| formula | space group | system | method | remark | result |
|---|---|---|---|---|---|
| In6Se5S | Cm | sheet, 1 layer | PBE+D3 | doubtful | hole effective mass (harmonic mean over directions) 4.038 mₑ |
| GeSn3Si2N8 | Pm | - | GGA-PBEsol | doubtful | hole effective mass (harmonic mean over directions) 8.702 mₑ |
| ordered NaAl₀.₅Ga₀.₅F₄ | Amm2 | - | r²SCAN | doubtful | hole effective mass (harmonic mean over directions) 3.001 mₑ |
| BN (boron nitride) | P-6m2 | nanosheet, 2 layers | GGA-PBE | - | hole effective mass (harmonic mean over directions) 1.131 mₑ |
| Sn3PtSe4S4 | C2/m | - | GGA-PBEsol | doubtful: the gap is so narrow that the bands may be inverted | hole effective mass (harmonic mean over directions) 0.754 mₑ |
| Sr₄H₄Br₃Cl | I4mm | - | GGA-PBE | - | hole effective mass (harmonic mean over directions) 0.815 mₑ; arithmetic mean of the Voigt and Reuss shear moduli 18.27 GPa; E_Hill 45.86 GPa; ω_max(Γ) of the simulation cell 936.0 1/cm; E_mix (ref. SrHBr and SrHCl, both P4/nmm) 4.270 meV/atom; isotropic Poisson ratio (VRH) 0.255 |
| HfSSe | C2/m | nanosheet, 3 layers | DFT-LDA | - | hole effective mass (harmonic mean over directions) 0.175 mₑ |
| ordered Mg₀.₂₅Cd₀.₂₅Zn₀.₅S | P3m1 | - | GGA-PBEsol | - | hole effective mass (harmonic mean over directions) 0.499 mₑ; arithmetic mean of the Voigt and Reuss shear moduli 22.71 GPa; E_Hill 61.25 GPa; C11 98.02 GPa; C12 51.92 GPa |
| TiZrN₂O | Cc | - | GGA-PBE | - | hole effective mass (harmonic mean over directions) 1.787 mₑ; arithmetic mean of the Voigt and Reuss shear moduli 85.68 GPa; E_Hill 222.7 GPa; isotropic Poisson ratio (VRH) 0.300; polycrystalline longitudinal sound velocity 7.622 km/s |
| HfCs₂S₃ | P2₁/m | - | GGA-PBE | - | hole effective mass (harmonic mean over directions) 0.968 mₑ |
| HgPbSe₂ | R3m | - | rev-vdW-DF2 | - | hole effective mass (harmonic mean over directions) 0.848 mₑ |
| ordered Ge₀.₅Sn₀.₂₅Si₀.₂₅O₂ | Pm | - | GGA-PBE | - | hole effective mass (harmonic mean over directions) 1.396 mₑ |
| ordered In₀.₅Al₀.₅S₀.₅Te₀.₅ | C2 | - | GGA-PBE | doubtful | hole effective mass (harmonic mean over directions) 0.522 mₑ |
| TiHf₂S₆ | C2/m | - | GLLB-SC | - | hole effective mass (harmonic mean over directions) 0.766 mₑ |
| Cd₂MgCl₆ | P-31m | nanosheet, 3 layers | PBE+D3(BJ) | doubtful | hole effective mass (harmonic mean over directions) 1.347 mₑ |
| ordered InSe₀.₅S₀.₅ | Pmn2₁ | - | r²SCAN | - | hole effective mass (harmonic mean over directions) 0.640 mₑ |
| ordered Sn₀.₅Ge₀.₅S₀.₅Se₀.₅ | R3m | - | GGA-PBEsol | doubtful | hole effective mass (harmonic mean over directions) 0.259 mₑ |
| ordered Sn₀.₂₅Ge₀.₇₅S₀.₅Se₀.₅ | Pm | - | r2SCAN+rVV10 | - | hole effective mass (harmonic mean over directions) 0.545 mₑ |
| LaNaOSe | R3m | - | GGA-PBE | doubtful | hole effective mass (harmonic mean over directions) 0.725 mₑ |
| ordered NaAl₀.₅In₀.₅Si₂O₆ | C2 | - | GGA-PBE | - | hole effective mass (harmonic mean over directions) 2.729 mₑ; arithmetic mean of the Voigt and Reuss shear moduli 60.67 GPa; E_Hill 152.7 GPa; ω_max(Γ) of the simulation cell 1015 1/cm; E_mix (ref. NaInSi₂O₆ and NaAlSi₂O₆, both C2/c) 10.15 meV/atom; isotropic Poisson ratio (VRH) 0.259 |
| ordered GaP₀.₈Sb₀.₁As₀.₁ | Pm | - | SCAN | - | hole effective mass (harmonic mean over directions) 0.198 mₑ |
| ordered MoS₁.₅Se₀.₅ | Pm | nanosheet, 1 layer | rVV10 | doubtful | hole effective mass (harmonic mean over directions) 0.627 mₑ |
| ordered In₀.₂Ga₀.₄Al₀.₄P | R3m | - | GGA-PBEsol | - | hole effective mass (harmonic mean over directions) 0.304 mₑ; arithmetic mean of the Voigt and Reuss shear moduli 44.68 GPa; E_Hill 113.2 GPa; C11 147.7 GPa; C12 50.50 GPa |
| ZnBe₃STe₃ | R3m | - | r2SCAN+rVV10 | - | hole effective mass (harmonic mean over directions) 0.321 mₑ |
| PtPdSc₂Sb₂ | P-4m2 | - | GGA-PBE | doubtful: the gap is so narrow that the bands may be inverted | hole effective mass (harmonic mean over directions) 0.279 mₑ |
| AlScIn₄N₆ | Cm | - | GGA-PBE | - | hole effective mass (harmonic mean over directions) 0.415 mₑ; arithmetic mean of the Voigt and Reuss shear moduli 57.11 GPa; E_Hill 149.9 GPa; ω_max(Γ) of the simulation cell 650.1 1/cm; E_mix (ref. In₂AlN₃ and In₂ScN₃, both Cmc21) 11.00 meV/atom; isotropic Poisson ratio (VRH) 0.313 |
| SnSSe | Cm | nanosheet, 2 layers | vdW-DF | - | hole effective mass (harmonic mean over directions) 0.432 mₑ |
| Ga₇As₂P₂Sb₃ | P1 | - | GGA-PBE | doubtful: the gap is so narrow that the bands may be inverted | hole effective mass (harmonic mean over directions) 0.047 mₑ |
| rhombohedral bismuth(III) selenide | R-3m | nanosheet, 2 layers | PBE+D3(BJ) | - | hole effective mass (harmonic mean over directions) 0.423 mₑ |
| Cs₂PO₃F (cesium monofluorophosphate) | Pnma | - | GGA-PBEsol | doubtful | hole effective mass (harmonic mean over directions) 6.148 mₑ |
| ScBiSb2Te6 | Pm | sheet, 1 layer | DFT-LDA | - | hole effective mass (harmonic mean over directions) 0.884 mₑ |
| ordered Ba₀.₅Sr₀.₅Zr₀.₅Ti₀.₅O₃ | Pm | - | AM05 | - | hole effective mass (harmonic mean over directions) 1.323 mₑ |